Computed values

Crystal, Space group, Case, Theory, Al-N bond length (most elongated bond of this type) under a tensile strain of 12.5% [Å], Al-N bond length (most elongated bond of this type) under a tensile strain of 15% [Å], Al-N bond length (most elongated bond of this type) under a tensile strain of 15.6% [Å], Al-N bond length (most elongated bond of this type) under a tensile strain of 16% [Å]
AlN (aluminum nitride), P6_3mc, "ordered Sc-for-Al substitution (1 per 8 Al sites), wurtzite structure, neutral Al7ScN8 cell of symmetry P3m1, in tension along [0001], other stresses relaxed", DFT-r2SCAN, 2.165, 2.320, 2.381, 2.387